Calculated properties

Q: What does DFT-PBEsol give for Cu2InGaTe2Se2 (P1)?
A: The volume is 25.3 Å³/atom.

Q: What does DFT (r2SCAN) give for TiAgB (Cmcm) (-2.4% biaxial strain in the (100) plane)?
A: The longest distance from B to its first shell of neighbours is 1.727 Å and the strain normal to the (100) plane is 2.257 %.

Task: estimate the DFT-PBEsol result for MgZn3S4 (P-43m) (-1.5% biaxial strain in the (001) plane).
Answer: volume 19.7 Å³/atom

Q: What does DFT-PBEsol give for Ca2AgIn (P4/mmm)?
A: The volume is 25.8 Å³/atom.

Q: What does DFT (r2SCAN) give for CaYPt4In2 (P-6m2)?
A: The lattice constant a is 4.551 Å, the lattice constant c is 9.043 Å, the density is 11.66 g/cm³ and the mean distance to the nearest neighbour is 2.808 Å.

Task: estimate the TPSSh result for BaCdLa2O5 (Immm).
Answer: calculated band gap 2.64 eV

Q: What does hybrid DFT (HSE06) give for TiIr7 (Fm-3m) (+2% biaxial strain in the (001) plane, other dimensions held)?
A: The lowest optical phonon at the zone centre (negative if imaginary) is 98.25 cm⁻¹.

Task: estimate the HISS result for Ge3N2 (R-3m).
Answer: density of states within about 0.2 eV of the Fermi level 0.174 states/eV per atom

Q: What does r2SCAN+rVV10 give for AuSeH (P-1)?
A: The lowest optical phonon at the zone centre (negative if imaginary) is -26.44 cm⁻¹.

Q: What does DFT-PBEsol give for CsNaPtH2 (R3m)?
A: The energy of formation is -0.20 eV/atom.

Q: What does rVV10 give for TaWS3Te (P3m1) (+1% uniaxial strain along [1-100])?
A: The density of states within about 0.2 eV of the Fermi level is 0.476 states/eV per atom, the energy relative to the unstrained cell is 1.099 meV/atom and the uniaxial stress, positive in tension is 1.628 GPa.

Task: estimate the evGW@r2SCAN result for Ba2InO3F (P4/nmm).
Answer: calculated smallest direct gap 5.111 eV

Q: What does rMS-RPBEl give for SrAg2Y (Fm-3m)?
A: The density of states within about 0.2 eV of the Fermi level is 0.757 states/eV per atom and the mean Fermi velocity is 5.521 10⁵ m/s.

Task: estimate the DFT (r2SCAN) result for CaZnPN (P4/nmm).
Answer: density 3.996 g/cm³, mean distance to the nearest neighbour 2.008 Å, lattice constant a 3.841 Å, lattice constant c 8.476 Å and mean distance from the Zn site to its 4 nearest neighbours 2.413 Å

Task: estimate the PET-MAD-S 1.6 (machine-learned potential) result for In3Al2P3As2 (Imm2) (remark: without LO-TO splitting).
Answer: top optical phonon 422 cm-1

Q: What does GW (G0W0 from PBE) give for InNbO3 (P4mm)?
A: The calculated band gap is 2.28 eV.

Q: What does DFT (LDA) give for TiVAlN (P-6m2) (on the lattice of TiTaAlN)?
A: The density of states within about 0.2 eV of the Fermi level is 0.693 states/eV per atom.

Task: estimate the DFT (r2SCAN) result for FrGaO2 (I-42d).
Answer: lattice constant a 5.968 Å, lattice constant c 8.319 Å, density 7.279 g/cm³, mean distance to the nearest neighbour 2.191 Å, shortest distance from Ga to its first shell of neighbours 1.849 Å and longest distance from Ga to its first shell of neighbours 1.849 Å

Q: What does HSE06+D3(BJ) give for MoW3S4Se4 (P1)?
A: The energy of formation is -0.85 eV/atom.

Task: estimate the DFT (r2SCAN) result for BaPt2Ni (R-3m).
Answer: energy of formation -0.51 eV/atom

Q: What does SG4 give for TaNb2V3Mn6 (Cmmm)?
A: The density of states within about 0.4 eV of the Fermi level is 0.514 states/eV per atom and the energy of mixing from NbVMn2 and TaVMn2 in the P4/mmm structure is 0.339 meV/atom.

Q: What does GW (G0W0 from r2SCAN) give for MgZn3STe3 (Pmm2)?
A: The calculated band gap is 2.43 eV.

Q: What does DFT-PBEsol give for Pt2Cd2SSe3 (R3m)?
A: The density of states within about 0.2 eV of the Fermi level is 0.373 states/eV per atom.

Task: estimate the TASK result for Rb2InBiI6 (R3).
Answer: calculated band gap 1.36 eV

Task: estimate the PET-OMat-S (machine-learned potential) result for LaRh2In3 (P6/mmm).
Answer: volume 22.1 Å³/atom

Q: What does optB88-vdW give for HfRhAu2 (P4/mmm)?
A: The volume is 17.3 Å³/atom.

Q: What does HISS give for SnGe5Si2 (I-4)?
A: The calculated band gap is 1.05 eV.

Q: What does DFT (LDA) give for HT-TiPtGe (Pnma)?
A: The volume is 14.9 Å³/atom.

Q: What does HISS give for MoSi5Ge6 (P3m1)?
A: The volume is 21.2 Å³/atom.

Q: What does r2SCAN+D4 give for KSe8 (I4/mmm)?
A: The energy of formation is -0.10 eV/atom.

Q: What does vdW-DF-C09 give for AlIn3 (P63/mmc)?
A: The volume is 24.3 Å³/atom.

Task: estimate the hybrid DFT (HSE06) result for NaSbSe3 (C2/m).
Answer: energy of formation -0.46 eV/atom